Simulation summary

AlIn7Ga4As12 (P1) by PET-OMat-S (machine-learned potential) → ΔE_f -0.27 eV/atom
α-Al2O3 (R-3c) by PBEsol+D3 → ΔE_f -3.13 eV/atom [measured: formation enthalpy -399.09 kcal/mol, or -3.4612 eV/atom (corundum (α), 298 K)]
monoclinic AlGaInN3 (P2_1), (001) slab, 4.9 Å film by r2SCAN → ionization energy 6.06 eV
monoclinic ordered Ge0.25Si0.75 (P2/m), neutral missing Si atom (VSi) (next to 2 Ge and 2 Si), 32-atom cell by LDA (remark: doubtful: the moment doesn't fit the electron count, so bands are partly filled on this k-mesh) → total spin moment per cell 0.503 μ_B, maximum atom-resolved spin moment 0.229 μ_B